DFT results

r2SCAN+rVV10 gives the reaction AsH3(g) → AsH2* + H* (dissociative adsorption; AsH2 goes to the Ga atom and H to the As atom) at two bonded surface atoms (bare Ga and bare As) on clean (110) surface of GaAs strained in-plane by −1.5% (slab model with a 1.31 nm² lateral cell) a Bader net atomic charge on the reacting Ga atom, transition state of 0.74 e and a Bader net atomic charge on the reacting H atom, transition state of -0.15 e.
rev-vdW-DF2 gives the surface reaction NH3(ads) + O(ads) → NH2(ads) + OH(ads) on Ir(111) bearing 9.7 preadsorbed O per nm² (slab area 1.03 × 10⁻¹⁴ cm² per cell) (remark: not checked against measurements; the layer rearranges into a higher form than its reference, and a lower one may exist; the search may have missed a lower arrangement of the layer) a surface reaction energy ΔE, each adsorbate in its own cell of 0.62 eV.
r2SCAN meta-GGA gives a nearest-neighbor Si_Al–Mg_Al pair in rhombohedral LaAlO3 (#167) (minimum-energy configuration at every charge state) (remark: rough, as the host's stress is far from linear; not checked against measurements) a defect relaxation volume for q = 0 of 2.2 Å^3, a rate of change of formation energy with (001) in-plane biaxial tensile strain at charge 0 of -46 meV/%, a dE_f/dε for uniaxial stress ∥ [100] (ε > 0 in tension, q = 0, min. over orientations) of -18 meV/% and a strain derivative of the defect formation energy for uniaxial stress along [100] (tensile strain positive), charge state 0, maximum over defect orientations of 1 meV/%.
LAK on r2SCAN geometries gives a Ga atom (bonded to 4 O; 2.98 Å from the defect) at interstitial H (charge +1; as a hydroxyl; nearest metals Ga at 2.3 Å, Zn at 2.6 Å, Zn at 2.6 Å, Ga at 3.0 Å and Zn at 3.3 Å) in amorphous Ga-Zn oxide (Ga:Zn = 2:1) (remark: such values missed their lab check; a learned potential made the glass) a ⁷¹Ga QCC (C_Q) of 13.3 MHz.
r2SCAN meta-GGA gives Na interstitial in a-HfAl2O5 (defect charge +1, EF at mid-gap, mean over cells (lowest-energy site in each)) (remark: not checked against measurements; a learned potential made the glass; the glass settled further in some cells) a solution energy relative to bulk Na of -1.67 eV and an incorporation energy relative to an isolated Na atom of -2.75 eV.
PBEsol on HSE06 geometries predicts that a nearest-neighbor F_O–C_O pair in HfO2 (#29) (charge 0, spin 1/2, on the O site with 3 Hf at a mean 2.10 Å and the O site with 4 Hf at a mean 2.18 Å, about C1 symmetry, nucleus: C with 4 Hf at 2.14 to 2.23 Å, part of the defect and with the most spin) (remark: this charge is never the stable one; the electron may be partly the host's own) has a ¹³C Fermi contact term a of 33.4 MHz, an axial component b of the carbon-13 hyperfine tensor (A∥ = a + 2b) of 53.3 MHz and a ∫(ρ↑ − ρ↓) dV over the atom's Voronoi cell of 0.621 electrons.
ωB97M-V/SMD//B3LYP-D4 gives the aqueous reaction of the HF2⁻ ion with ZrF3-NHZr(OH)3 (a model cluster for the oxidised surface of zirconium nitride) that breaks the Zr–N bond (3 additional explicit waters, etchant concentration 1 mol/L, via initial coordination of the entering group to the metal) (remark: this method missed its lab check; the metal has fewer neighbors than in many solids, so may react far more easily than its film; the metal may hold too few waters; ωB97M-V's barriers on metals are below measured ones; forms with a further bridge, which can be much lower, were left out) an effective activation Gibbs energy at 25 °C (maximum rise above the lowest preceding minimum, reactants included) of 60.7 kJ/mol and a per-bond log10 TST rate (rate in s⁻¹) for 1 M etchant at T = 25 °C of 2.2.
HSE06 on r2SCAN geometries predicts that an O atom (bonded to 3 In and 1 Ga; 3.39 Å from the defect) at interstitial H (charge +1; as a hydroxyl; nearest metals In at 2.4 Å, In at 2.4 Å, In at 2.7 Å, Ga at 2.7 Å and Ga at 2.9 Å) in indium gallium oxide (amorphous, 2 In per 1 Ga) (remark: such values missed their lab check; a learned potential made the glass) has an electric quadrupole coupling constant C_Q of the O-17 nucleus of -2.63 MHz.
HSE06-D3(BJ)//r2SCAN+rVV10 predicts that the reaction OH* + H2S → SH* + H2O (surface group's replacement) on hydroxylated bixbyite In2O3(111), with 3.4 bridging OH per nm² (1.78 nm² cell) (remark: not checked against measurements; a barrierless path may exist; the product isn't quite the equation's; the saddle may be that of another motion) has an activation barrier relative to an intermediate of 0.17 eV, an apparent barrier referenced to separated reactants of -0.59 eV, a reverse barrier height with respect to an intermediate of 0.71 eV and an overall reaction barrier, maximum energy rise from any state to a subsequent state, including product desorption of 0.50 eV.
r2SCAN on HSE06 geometries predicts that Nb on Si's site in 4H-SiC (P63mc) (4H polytype, charge 0, spin 1/2, on the quasi-cubic site of Si, about C1 symmetry, nucleus: Si with 4 C at 1.86 to 1.91 Å, 3.03 Å from the atom with the most spin) (remark: not fully relaxed; the isotropic part lacks core polarization) has an A_iso(²⁹Si) of -62.6 MHz and an anisotropic HF interaction constant b for ²⁹Si (defined by A∥ = a + 2b) of -1.73 MHz.
r2SCAN meta-GGA predicts that an O atom (neighbours Zn at 1.97 Å (which has 4 O), Zn at 2.11 Å (4 O), In at 2.18 Å (5 O), In at 2.26 Å (6 O); 2.54 Å from the defect) at interstitial H (charge -1; as H on metal; nearest metals Zn at 1.6 Å, In at 1.9 Å, Zn at 2.4 Å, Zn at 3.1 Å and Zn at 3.4 Å) in amorphous In-Zn oxide (In:Zn = 1:3) (remark: not checked against measurements; a learned potential made the glass; usually not the lowest form at this charge; without the cell's charged background, about 0.2 eV higher per unit of positive charge; with the core hole its sign may differ) has an initial-state O 1s core-level shift (CLS) from the mean O binding energy in the defect-free film of -0.63 eV and a ΔEB(O 1s, initial state) with respect to the same site in the defect-free cell of -0.39 eV.
ωB97X-D3(BJ) predicts that the gas-phase oxidative addition of CH4 to Cu(acac) giving CuH(acac)(CH3) (acac: acetylacetonate) (remark: a species has a lower, rearranged form; a species is a high-lying triplet, not what would really form) has a change in entropy from reactants to products at 298 K and 1 bar of -93.0 J/(mol K) and a reaction zero-point energy change ΔE_ZPE of -14.2 kJ/mol.